First-principles data

Task: estimate the LDA result for the (010) surface of CdHg2Zn2Se5 (Imm2) (8.3 Å film).
Answer: ionisation energy 5.49 eV